* GaAlCu$_{2}$Br$_{8}$ [C2]: revM06 (remark: doubtful: it includes the strain energy of another functional's geometry) E$_{mix}$ (ref. CuGaBr$_{4}$ and CuAlBr$_{4}$, both I-4) 0.096 meV per atom